When Mg2FeTaO6 (space group R3) is calculated with TASK (remark: not the ground state), the largest atomic spin magnetic moment is 4.226 μ_B.
We ran HISS on a Ru substitutional on Si (Ru(Si)) in tetragonal iron disilicide (1 in 16) and found that its N(E) within ~0.4 eV of E_F is 0.147 states/eV per atom.
When a Si substitutional on Ga (Si(Ga)) (8-fold site) in CaGa3Rh (space group I4mm, No. 107) (1 in 15) is calculated with r²SCAN, the substitution energy E_sub is -0.05 eV.
When Ag2Cu3Al8 (space group Cmmm) is calculated with HISS, the N(E) within ~0.4 eV of E_F is 0.208 states/eV per atom.